Relaxed structures from a DFT study of N on O's site near the interface of amorphous HfO2 on amorphous InGa3Zn2O8

They can include metastable forms and reference structures, such as a clean host or a free molecule. Learned potentials proposed many of the starting structures, and made any amorphous part.

A periodic cell (Ga30Hf40In10NO159Zn20, charge -1), relaxed in HSE06:
260
Lattice="11 0 0 0 11 0 0 0 25.96" pbc="T T T"
O 6.241 8.416 0.021
Ga 0.855 4.859 0.155
O 0.641 1.353 0.403
Ga 1.788 9.373 0.561
O 4.497 5.761 0.736
O 4.279 10.994 0.662
O 0.462 8.111 0.846
O 10.26 5.853 0.927
O 3.418 8.466 0.909
Zn 4.761 1.894 0.993
In 9.76 2.445 1.113
O 7.71 9.974 1.29
O 1.81 5.517 1.645
Zn 7.294 0.858 1.689
O 7.17 5.852 1.7
Zn 7.06 7.971 1.779
In 9.777 9.803 1.828
O 1.036 10.377 1.955
O 6.216 2.618 2.137
Zn 5.695 4.579 2.078
Ga 4.486 9.775 2.089
Ga 1.401 1.29 2.157
O 3.149 2.03 2.191
Ga 0.495 6.773 2.249
O 0.587 3.026 2.406
O 8.995 7.783 2.35
O 9.349 0.856 2.473
O 8.893 3.729 2.547
Ga 8.879 5.617 2.532
In 3.453 6.765 2.452
Zn 2.606 3.849 2.696
O 5.202 8.078 2.861
O 5.764 0.048 2.972
O 1.707 7.846 3.132
O 4.215 4.912 3.364
O 10.582 5.792 3.533
O 3.331 10.165 3.472
Zn 7.549 2.864 3.621
Zn 4.04 1.004 3.714
Ga 1.5 9.647 3.734
Ga 0.151 4.072 3.896
O 10.285 9.631 3.969
O 1.163 0.743 4.09
O 8.176 6.045 4.293
In 10.077 0.777 4.512
In 9.035 7.953 4.497
Ga 6.733 10.64 4.457
O 1.885 4.294 4.555
Ga 5.426 7.869 4.715
O 7.079 8.876 4.669
O 8.007 0.957 4.926
O 3.46 6.9 4.877
O 10.241 2.95 5.027
O 6.583 3.567 5.078
Ga 3.453 5.057 5.161
O 3.665 1.954 5.282
Ga 7.209 5.185 5.551
O 1.601 9.283 5.585
O 5.882 6.423 5.709
O 5.849 0.221 5.959
In 1.898 1.216 6.035
Ga 2.754 8.014 6.141
Zn 5.051 2.899 6.172
O 4.568 8.678 6.338
O 9.727 7.884 6.442
O 10.795 0.307 6.56
Zn 0.011 9.299 6.71
Ga 7.425 1.085 6.756
Ga 10.443 3.385 6.799
O 4.059 4.522 6.832
Ga 4.747 10.358 7.119
O 10.55 5.134 7.248
O 1.044 2.619 7.314
O 7.949 5.167 7.258
Zn 5.649 7.203 7.422
O 3.031 10.98 7.387
O 9.069 2.318 7.543
O 6.302 2.307 7.561
Ga 9.115 6.603 7.618
O 2.057 7.396 7.715
O 8.293 10.742 7.747
Ga 9.879 0.646 8.187
O 7.397 7.626 8.195
Zn 0.918 5.871 8.279
O 5.79 10.387 8.606
In 7.681 3.593 8.668
O 0.445 9.754 8.651
Ga 4.192 4.651 8.78
Ga 7.463 9.385 8.849
O 4.536 6.634 8.892
Ga 2.213 10.309 8.906
Zn 1.773 2.622 9.024
Zn 5.468 1.527 9.198
O 3.767 2.856 9.161
O 10.221 6.851 9.189
Ga 2.845 7.362 9.47
O 6.003 4.62 9.555
O 2.367 5.426 9.597
O 3.47 9.151 9.581
O 1.961 0.75 9.97
O 9.901 0.986 9.996
Ga 10.736 8.665 10.011
O 8.957 9.232 10.045
O 7.177 2.045 10.072
In 6.305 6.619 10.212
O 8.862 4.159 10.403
O 6.415 8.802 10.472
O 1.35 7.791 10.622
O 1.097 3.107 10.748
Ga 9.557 5.852 10.665
Ga 4.869 9.864 10.68
O 4.82 0.687 10.787
Ga 8.293 0.927 11.032
Zn 0.471 0.431 11.112
O 8.143 6.839 11.138
In 3.294 1.967 11.231
Ga 1.81 4.754 11.401
Zn 7.23 3.491 11.532
O 3.5 3.988 11.72
O 10.975 5.31 11.684
Ga 7.942 8.793 11.696
O 0.076 9.568 11.814
O 5.021 6.654 11.853
In 10.25 3.143 12.063
N 7.951 10.62 12.301
O 4.518 9.364 12.395
O 8.339 2.172 12.487
Ga 1.094 8.043 12.523
Ga 4.678 5.048 12.55
O 10.902 1.228 12.794
O 2.75 0.921 12.928
O 6.21 4.138 12.945
O 2.106 6.312 12.865
Zn 9.843 10.483 13.086
Zn 5.664 8.024 13.188
O 1.209 3.66 13.312
O 10.574 7.361 13.416
O 7.555 8.075 13.363
Zn 3.433 10.211 13.624
O 9.658 4.261 13.81
Hf 0.268 5.496 13.88
Hf 7.412 0.76 14.131
Hf 1.436 1.838 14.12
O 2.071 8.622 14.094
O 4.337 5.235 14.412
Zn 8.873 7.33 14.53
O 5.687 2.022 14.7
Hf 3.171 6.904 14.727
O 8.939 10.648 14.852
Hf 5.84 4.022 15.013
O 4.901 7.934 14.982
O 0.662 0.024 15.205
O 8.427 2.119 15.348
O 6.121 10.607 15.289
O 1.687 5.621 15.395
O 2.89 2.33 15.514
O 3.358 10.518 15.539
O 0.139 2.446 15.637
O 7.417 5.033 15.601
O 10.138 5.907 15.659
Hf 9.268 3.99 15.834
Hf 9.951 0.851 16.111
Hf 4.584 0.99 16.099
Hf 1.568 9.497 16.139
O 7.949 7.837 16.183
Hf 6.173 8.837 16.427
O 2.681 7.649 16.615
O 0.008 8.121 16.701
O 5.449 3.948 17.002
Hf 1.802 3.015 17.136
Hf 0.72 6.228 17.091
O 0.006 4.145 17.175
O 5.49 7.171 17.548
O 10.151 10.377 17.515
O 5.933 1.2 17.603
O 8.487 4.274 17.727
Hf 9.151 8.495 17.728
Hf 6.896 5.616 17.763
O 9.519 1.839 17.902
O 3.506 1.918 17.89
O 7.512 9.701 17.88
O 2.217 10.048 17.898
O 2.226 4.825 18.036
O 4.976 9.684 17.954
Hf 3.687 8.084 18.425
O 1.054 1.723 18.473
O 8.264 6.847 18.691
Hf 5.288 2.851 18.772
Hf 10.053 3.65 18.941
O 10.78 5.784 18.951
O 1.664 7.515 19.003
Hf 10.075 0.41 19.247
Hf 6.403 10.928 19.191
Hf 2.686 0.497 19.287
O 6.109 4.761 19.401
O 10.14 8.447 19.549
O 3.842 6.46 19.673
O 6.914 2.1 19.79
Hf 1.784 5.618 19.92
O 4.629 0.929 19.977
O 3.267 9.415 20.103
O 8.356 10.807 20.108
O 0.793 10.791 20.166
O 0.757 3.874 20.32
O 8.875 4.534 20.316
O 4.224 3.446 20.431
Hf 9.466 6.524 20.447
O 9.9 2.066 20.461
Hf 0.976 8.777 20.509
O 6.139 9.756 20.921
O 2.378 1.601 21.108
Hf 4.739 5.337 21.161
Hf 7.564 3.285 21.27
O 0.408 6.806 21.289
O 8.059 7.703 21.334
Hf 0.579 2.269 21.531
O 2.661 5.603 21.747
Hf 8.09 9.647 21.795
Hf 4.377 9.059 21.861
O 10.265 9.491 21.929
Hf 4.217 2.008 21.979
O 6.623 4.932 21.981
O 5.284 7.193 22.011
O 2.281 8.452 22.152
O 6.221 2.158 22.511
O 9.12 5.751 22.528
O 4.246 10.973 22.531
O 8.687 2.808 22.9
O 4.229 3.967 22.894
Hf 7.218 6.706 22.954
O 0.488 3.457 23.124
Hf 1.628 6.782 23.066
O 0.431 0.933 23.241
O 7.125 8.749 23.456
O 8.659 10.755 23.489
Hf 10.652 10.154 23.735
Hf 9.677 4.339 23.819
O 3.164 1.712 24.02
O 0.335 8.218 23.976
O 4.25 8.931 24.018
Hf 7.098 2.233 24.408
O 3.086 6.36 24.412
O 0.29 5.797 24.493
O 5.769 5.979 24.467
Hf 3.927 10.867 24.561
O 6.086 0.332 24.712
Hf 1.276 2.17 24.678
Hf 4.133 4.493 24.765
O 8.4 6.752 24.77
O 8.017 4 24.977
O 1.923 10.318 24.973
Hf 7.486 9.938 25.127
O 5.417 3.027 25.407
Hf 10.176 7.366 25.384
Hf 4.605 7.464 25.362
O 10.663 3.498 25.52
O 2.32 3.828 25.458
O 9.596 9.435 25.492
Zn 7.216 5.53 25.791
O 8.221 1.372 25.897

A periodic cell (Ga30Hf40In10NO159Zn20, charge -1), relaxed in HSE06:
260
Lattice="11 0 0 0 11 0 0 0 25.96" pbc="T T T"
O 6.25 8.387 0.013
Ga 0.86 4.847 0.155
O 0.642 1.346 0.4
Ga 1.797 9.368 0.558
O 4.501 5.753 0.73
O 4.289 10.986 0.661
O 0.471 8.105 0.836
O 10.27 5.849 0.924
O 3.428 8.459 0.904
Zn 4.763 1.889 0.988
In 9.758 2.436 1.112
O 7.709 9.958 1.288
O 1.821 5.512 1.64
Zn 7.296 0.847 1.69
O 7.181 5.853 1.701
Zn 7.068 7.966 1.78
In 9.781 9.796 1.825
O 1.045 10.374 1.951
Ga 1.41 1.292 2.148
O 6.217 2.62 2.137
Zn 5.701 4.577 2.064
Ga 4.499 9.774 2.089
O 3.158 2.029 2.189
Ga 0.506 6.771 2.242
O 0.595 3.027 2.405
In 3.465 6.763 2.448
O 9.007 7.778 2.351
O 9.355 0.846 2.469
O 8.896 3.725 2.546
Ga 8.891 5.612 2.534
Zn 2.62 3.849 2.693
O 5.218 8.079 2.855
O 5.779 0.052 2.98
O 1.719 7.843 3.127
O 4.231 4.911 3.361
O 10.596 5.79 3.53
O 3.344 10.166 3.47
Zn 7.544 2.877 3.619
Zn 4.051 1.009 3.714
Ga 1.511 9.649 3.725
Ga 0.172 4.074 3.897
O 10.299 9.632 3.966
O 1.182 0.75 4.082
O 8.194 6.04 4.301
In 10.1 0.783 4.505
In 9.047 7.954 4.497
Ga 6.754 10.655 4.465
O 1.907 4.296 4.556
Ga 5.448 7.873 4.707
O 7.097 8.887 4.667
O 8.039 0.962 4.932
O 3.49 6.902 4.87
O 10.265 2.955 5.033
O 6.607 3.564 5.102
Ga 3.48 5.055 5.16
O 3.689 1.96 5.287
Ga 7.231 5.186 5.569
O 1.613 9.289 5.573
O 5.92 6.444 5.719
O 5.888 0.249 5.97
In 1.913 1.232 6.033
Ga 2.776 8.028 6.118
Zn 5.076 2.889 6.203
O 4.588 8.696 6.318
O 9.727 7.904 6.449
O 10.818 0.325 6.553
Zn 0.027 9.316 6.7
Ga 7.488 1.105 6.764
Ga 10.465 3.393 6.804
O 4.098 4.533 6.83
Ga 4.771 10.373 7.103
O 10.577 5.149 7.236
O 1.065 2.628 7.327
O 7.969 5.175 7.279
Zn 5.673 7.239 7.419
O 3.057 10.992 7.375
O 6.35 2.308 7.59
O 9.104 2.325 7.566
Ga 9.15 6.597 7.614
O 2.079 7.42 7.693
O 8.339 10.762 7.779
Ga 9.94 0.652 8.216
Zn 0.937 5.901 8.271
O 7.405 7.638 8.254
O 0.472 9.811 8.638
O 5.82 10.37 8.588
In 7.712 3.593 8.714
Ga 4.24 4.674 8.781
O 4.574 6.663 8.894
Ga 7.505 9.411 8.884
Ga 2.245 10.353 8.909
Zn 1.798 2.669 9.036
O 3.804 2.878 9.142
Zn 5.617 1.432 9.199
O 10.235 6.874 9.179
Ga 2.874 7.388 9.438
O 6.039 4.646 9.572
O 2.394 5.453 9.566
O 3.495 9.177 9.575
O 2.034 0.798 9.979
O 10.001 1.018 10.027
Ga 10.78 8.724 10.009
O 7.279 1.994 10.118
O 9.002 9.28 10.072
In 6.384 6.669 10.188
O 8.862 4.202 10.428
O 6.488 8.889 10.541
O 1.369 7.797 10.572
Ga 9.578 5.889 10.662
Ga 4.882 9.859 10.701
O 4.912 0.679 10.794
O 1.117 3.173 10.757
Ga 8.43 0.907 11.109
Zn 0.569 0.496 11.168
In 3.428 2.03 11.155
O 8.196 6.897 11.181
Ga 1.843 4.835 11.377
Zn 7.276 3.467 11.608
O 3.525 4.054 11.674
O 10.996 5.349 11.675
O 5.108 6.679 11.826
Ga 8.031 8.829 11.768
O 0.193 9.629 11.772
In 10.323 3.151 12.052
O 4.475 9.353 12.399
O 8.444 2.19 12.502
Ga 4.738 5.077 12.503
Ga 1.132 8.094 12.482
N 8.226 10.621 12.46
O 2.098 6.379 12.814
O 2.95 1.057 12.908
O 0.111 1.321 12.878
O 6.143 4.031 12.989
Zn 5.658 8.037 13.194
Zn 10.105 10.49 13.288
O 1.29 3.786 13.364
O 10.571 7.454 13.378
O 7.535 8.111 13.408
Zn 3.45 10.268 13.627
O 9.696 4.27 13.773
Hf 0.232 5.579 13.838
Hf 1.708 2.031 14.088
O 2.091 8.659 14.067
Hf 7.437 0.744 14.211
O 4.253 5.292 14.323
Zn 8.89 7.459 14.566
Hf 3.135 6.956 14.694
O 5.782 2 14.8
O 4.87 7.951 14.981
O 0.138 10.478 14.992
Hf 5.565 3.97 15.067
O 5.905 10.572 15.22
O 8.634 2.152 15.279
O 1.624 5.712 15.346
O 8.565 10.607 15.265
O 3.027 10.798 15.449
O 3.2 2.637 15.487
O 7.203 5.002 15.57
O 10.034 5.966 15.597
Hf 9.042 4.125 15.733
O 0.665 1.886 15.816
Hf 4.571 0.948 16.123
Hf 1.457 9.464 16.097
Hf 9.93 0.777 16.154
O 7.892 7.783 16.231
Hf 6.141 8.852 16.41
O 2.633 7.712 16.583
O 10.929 8.075 16.745
O 10.924 4.019 16.945
Hf 0.619 6.176 17.042
O 5.358 3.987 17.074
Hf 1.848 2.959 17.154
O 5.942 1.217 17.613
O 5.431 7.215 17.561
O 10.117 10.352 17.607
O 8.428 4.293 17.682
Hf 6.814 5.637 17.771
Hf 9.09 8.487 17.76
O 4.86 9.759 17.823
O 3.474 1.832 17.875
O 9.51 1.799 17.92
O 7.425 9.669 17.927
O 2.103 10.088 17.867
O 2.116 4.821 17.992
Hf 3.624 8.112 18.394
O 1.046 1.819 18.634
O 8.198 6.832 18.716
Hf 5.264 2.842 18.797
Hf 10.043 3.627 18.852
O 10.72 5.728 18.868
O 1.621 7.518 18.994
Hf 6.377 10.943 19.207
Hf 10.04 0.415 19.308
Hf 2.637 0.473 19.301
O 6.056 4.776 19.412
O 3.795 6.453 19.642
O 10.09 8.391 19.568
O 6.892 2.098 19.806
Hf 1.757 5.628 19.895
O 4.606 0.924 19.979
O 3.253 9.419 20.072
O 8.314 10.804 20.133
O 8.843 4.495 20.239
O 0.76 10.769 20.192
O 0.698 3.918 20.329
O 4.167 3.433 20.416
Hf 9.427 6.471 20.427
O 9.843 2.09 20.486
Hf 0.92 8.752 20.502
O 6.108 9.723 20.907
O 2.359 1.582 21.143
Hf 4.721 5.325 21.132
Hf 7.603 3.255 21.282
O 0.38 6.77 21.262
O 8.044 7.665 21.338
Hf 0.566 2.303 21.505
O 2.641 5.586 21.723
Hf 4.349 9.037 21.849
Hf 8.058 9.608 21.8
O 10.228 9.47 21.92
Hf 4.204 1.994 21.978
O 6.611 4.898 21.964
O 5.265 7.168 21.998
O 2.262 8.425 22.119
O 6.215 2.14 22.511
O 9.096 5.679 22.48
O 4.233 10.951 22.523
O 8.682 2.784 22.938
O 4.219 3.956 22.88
Hf 7.203 6.66 22.939
Hf 1.619 6.755 23.048
O 0.474 3.451 23.127
O 0.405 0.926 23.235
O 7.118 8.71 23.462
O 8.635 10.732 23.482
Hf 10.629 10.146 23.719
Hf 9.661 4.338 23.842
O 3.163 1.699 24.019
O 0.329 8.209 23.956
O 4.241 8.914 24.007
Hf 7.093 2.215 24.408
O 3.082 6.348 24.395
O 0.29 5.786 24.486
O 5.767 5.961 24.461
Hf 3.926 10.854 24.555
O 6.08 0.312 24.706
Hf 1.267 2.154 24.664
O 8.433 6.682 24.73
Hf 4.127 4.476 24.75
O 8.005 3.978 24.999
O 1.929 10.312 24.971
Hf 7.476 9.919 25.125
O 5.407 3.013 25.401
O 2.317 3.816 25.448
Hf 4.602 7.45 25.352
Hf 10.183 7.358 25.375
O 10.662 3.49 25.526
O 9.587 9.415 25.482
Zn 7.212 5.524 25.792
O 8.216 1.351 25.899

A periodic cell (Ga30Hf40In10O160Zn20), relaxed in r2SCAN:
260
Lattice="11 0 0 0 11 0 0 0 25.96" pbc="T T T"
Ga 0.899 4.879 0.2
O 0.668 1.379 0.342
Ga 1.902 9.327 0.544
O 4.412 10.943 0.612
O 4.572 5.724 0.697
O 0.723 7.933 0.688
O 10.322 5.817 0.898
O 3.546 8.455 0.887
Zn 4.891 1.845 0.973
In 9.721 2.449 1.011
O 7.731 9.963 1.336
O 1.908 5.571 1.642
O 7.261 5.867 1.679
Zn 7.36 0.852 1.796
Zn 7.181 7.964 1.811
In 9.831 9.831 1.837
O 1.063 10.351 1.847
O 3.237 1.976 2.047
Ga 1.454 1.313 2.096
O 6.299 2.617 2.107
Zn 5.837 4.555 2.108
Ga 4.621 9.779 2.1
Ga 0.545 6.813 2.254
O 9.174 7.768 2.263
O 9.419 0.882 2.402
O 0.836 3.161 2.411
Zn 2.764 3.84 2.352
In 3.532 6.819 2.447
O 8.915 3.696 2.463
Ga 8.969 5.558 2.541
O 5.373 8.095 2.796
O 5.816 0.071 2.992
O 1.74 7.889 3.144
O 4.228 4.808 3.258
O 3.38 10.186 3.393
O 10.665 5.785 3.522
Zn 7.634 2.85 3.645
Zn 4.091 1.025 3.677
Ga 1.531 9.72 3.669
O 10.374 9.64 3.945
O 1.216 0.777 3.966
Ga 0.42 4.148 3.96
O 8.221 6.04 4.255
In 10.115 0.805 4.449
In 9.138 7.936 4.475
Ga 6.759 10.656 4.511
O 3.745 6.957 4.66
Ga 5.604 7.86 4.689
O 7.204 8.903 4.663
O 8.007 1.048 4.821
O 10.333 2.986 4.901
O 1.88 4.651 5.043
O 3.661 2.131 5.124
O 6.687 3.576 5.118
Ga 3.706 5.067 5.054
O 1.751 9.415 5.513
Ga 7.353 5.189 5.627
O 6.013 6.429 5.752
Ga 2.918 8.093 5.866
O 5.825 0.3 5.976
In 1.965 1.261 5.965
Zn 5.081 2.866 6.169
O 4.683 8.737 6.318
O 10.866 0.216 6.42
O 9.783 7.855 6.447
Ga 7.394 1.326 6.638
Zn 0.154 9.187 6.588
Ga 10.389 3.38 6.689
O 4.164 4.531 6.763
Zn 1.725 5.112 7.038
O 10.784 5.082 7.177
O 2.176 7.163 7.23
Ga 4.77 10.409 7.186
O 1.025 2.644 7.253
O 8.136 5.222 7.32
O 3.076 0.101 7.363
O 9.017 2.314 7.358
Zn 5.676 7.212 7.441
O 8.154 10.749 7.481
O 6.293 2.395 7.615
Ga 9.562 6.415 7.556
Ga 9.773 0.567 7.845
O 0.604 9.421 8.516
O 7.106 7.812 8.552
Ga 4.301 4.49 8.729
Ga 7.362 9.594 8.728
In 7.716 3.612 8.806
Ga 2.183 10.339 8.785
O 5.664 10.483 8.849
O 2.443 5.035 8.858
O 4.573 6.579 8.898
Ga 2.885 7.238 8.944
Zn 0.78 2.096 9.034
O 4.047 2.696 9.224
O 10.002 7.005 9.3
Zn 5.626 1.557 9.442
O 3.411 9.099 9.364
O 6.057 4.662 9.497
O 10.191 0.955 9.552
Ga 0.253 8.253 9.881
O 1.837 0.665 9.971
O 7.463 1.888 9.992
O 8.551 9.808 10.152
O 9.095 4.226 10.284
In 6.26 6.608 10.278
O 1.639 7.043 10.294
Ga 1.547 5.041 10.511
O 0.933 3.196 10.566
Ga 8.636 0.689 10.681
Ga 4.594 9.902 10.667
Ga 9.444 5.952 10.754
In 2.993 2.213 10.956
O 4.643 0.756 11.169
O 6.037 8.751 11.159
O 3.092 4.357 11.377
O 8.083 6.982 11.375
Zn 0.587 0.2 11.47
O 0.46 9.222 11.484
Ga 7.871 8.87 11.641
O 0.023 5.462 11.655
In 10.217 3.168 11.806
O 7.316 0.019 11.918
O 5.258 6.369 12.101
O 9.894 1.056 12.165
O 3.623 9.262 12.191
Ga 3.812 5.442 12.567
O 2.035 1.053 12.652
Zn 5.452 1.512 12.786
Ga 1.24 8.136 12.751
Zn 5.105 8.143 12.853
O 2.349 6.638 13.011
O 7.193 0.933 13.092
O 8.468 9.119 13.314
O 1.128 3.647 13.425
O 9.339 4.246 13.414
Zn 2.938 10.422 13.471
O 4.315 2.822 13.567
O 10.751 7.348 13.565
Zn 8.953 10.97 13.6
Hf 0.12 5.366 13.788
Hf 2.361 2.313 14.238
O 4.137 5.403 14.42
O 2.005 8.761 14.438
Zn 9.227 7.916 14.553
O 4.919 8.138 14.815
O 3.317 0.467 15.009
Hf 3.1 7.063 14.958
O 6.685 2.654 15.127
O 0.466 10.654 15.118
Hf 8.397 4.11 15.244
Hf 5.085 3.892 15.324
O 1.489 5.787 15.338
O 9.17 2.288 15.527
O 9.863 5.535 15.519
O 8.8 10.809 15.531
O 6.727 5.25 15.604
O 5.946 10.759 15.644
O 1.047 2.162 15.778
O 3.321 3.071 15.98
O 7.987 7.968 16.043
Hf 7.442 1.094 16.195
Hf 10.485 0.934 16.266
Hf 6.158 8.8 16.283
Hf 1.183 9.342 16.379
O 10.758 7.857 16.639
Hf 4.202 0.376 16.736
O 2.69 7.833 16.777
Hf 0.309 5.867 16.959
O 10.866 3.907 17.31
O 5.251 4.075 17.349
O 8.177 4.045 17.399
Hf 1.793 3.037 17.461
O 5.507 7.219 17.526
O 10.524 10.184 17.522
O 2.429 10.486 17.608
O 5.93 1.264 17.696
Hf 9.06 8.49 17.742
O 4.819 9.67 17.669
Hf 6.734 5.549 17.754
O 8.821 1.235 17.904
O 2.089 5.022 17.866
O 7.469 9.762 17.99
O 0.324 1.594 18.187
O 3.355 1.821 18.237
Hf 3.74 8.008 18.505
Hf 9.575 3.089 18.566
O 8.285 6.779 18.594
O 10.869 6.052 18.937
Hf 5.321 2.894 18.986
O 1.782 7.774 19.222
Hf 10.176 0.09 19.328
Hf 6.662 0.079 19.466
Hf 2.907 0.301 19.602
O 6.182 4.767 19.573
O 3.845 6.302 19.589
O 10.028 8.738 19.572
O 7.096 2.209 19.828
Hf 1.749 5.678 19.826
O 1.062 3.751 20.03
O 8.968 4.348 20.004
O 3.68 9.448 20.046
O 4.844 0.958 20.116
O 1.001 10.65 20.111
O 10.013 1.899 20.385
Hf 9.435 6.317 20.352
O 8.436 10.875 20.358
O 4.186 3.438 20.528
Hf 0.82 8.691 20.725
O 6.284 9.773 21.031
O 2.426 1.558 21.142
Hf 4.678 5.324 21.242
O 0.298 6.749 21.344
Hf 0.629 2.397 21.433
Hf 7.686 3.438 21.39
O 8.216 7.621 21.366
O 2.619 5.627 21.699
Hf 4.492 9.048 21.933
Hf 8.216 9.573 21.927
O 5.352 7.183 21.98
O 10.356 9.578 21.994
Hf 4.258 2.053 22.128
O 6.529 4.888 22.093
O 2.371 8.436 22.103
O 8.972 5.358 22.238
O 6.262 2.189 22.477
O 4.236 10.973 22.523
Hf 7.269 6.631 22.93
O 8.728 2.783 22.98
O 0.487 3.545 23.039
O 4.191 4.014 22.951
Hf 1.706 6.751 23.117
O 0.498 0.978 23.208
O 7.286 8.649 23.533
O 8.756 10.739 23.563
Hf 10.775 10.21 23.844
Hf 9.669 4.406 23.907
O 0.361 8.218 23.925
O 3.216 1.728 24.043
O 4.356 8.923 24.035
Hf 7.157 2.153 24.397
O 3.202 6.384 24.376
O 0.364 5.793 24.464
O 5.894 5.963 24.477
O 6.115 0.284 24.595
Hf 1.298 2.232 24.629
O 8.656 6.372 24.551
Hf 3.954 10.855 24.576
Hf 4.207 4.493 24.866
O 1.945 10.275 24.924
O 8.115 3.843 25.146
Hf 7.552 9.989 25.203
O 5.484 2.979 25.349
Hf 10.25 7.368 25.393
Hf 4.744 7.461 25.391
O 10.737 3.505 25.482
O 2.376 3.854 25.493
O 9.676 9.388 25.54
O 8.232 1.185 25.847
Zn 7.299 5.447 25.804
O 6.419 8.348 25.944
